Calculated properties

According to rev-vdW-DF2, GeOTe (P21/m) has a theoretical band gap of 0.00 eV.